Simulation summary

| Compound | Case | Method | Remark | Saddle-point energy with respect to the gaseous reactant [eV] |
|---|---|---|---|---|
| Si₂H₆* → SiH₃SiH₂* + H* reaction on dmap-precovered (1.9 dmap/nm²) NiSi(111) with Ni/Si termination | 1.54 nm² cell, dmap: 1-dimethylamino-2-propoxide | r2SCAN+rVV10//rev-vdW-DF2 | the same calculation in rev-vdW-DF2 missed its lab check on clean surfaces' barriers; the layer has a lower arrangement that the search missed; the surface itself rearranges | -0.53 |